Task: estimate the r²SCAN result for a Hf atom occupying a Zn lattice site in stannite-type copper zinc tin sulphide (substitution level 1/4).
Answer: substitution energy -0.37 eV

Task: estimate the HSE06 result for a Mn atom occupying a Zn lattice site in stannite-type CZGeSe (substitution level 1/4) (remark: doubtful: it includes the strain energy of another functional's geometry).
Answer: substitution energy -0.37 eV